Simulation summary

With r2SCAN, we obtain for orthorhombic Pd8Al2Sb in Imm2 a nearest neighbours (Pd–Al) of 2.49 Å and a nearest neighbours (Pd–Sb) of 2.59 Å.

Calculations on monoclinic ReBrCl6 in C2/c with r2SCAN+rVV10 shifted to the HSE06 gap yield a theoretical onset above band gap of 0.03 eV, an onset of direct absorption at 10 per μm of 2.14 eV, a direct absorption at 589 nm of 4.1 per μm and an efficiency of an ideal solar cell 0.5 μm thick by direct absorption of 28.9 %.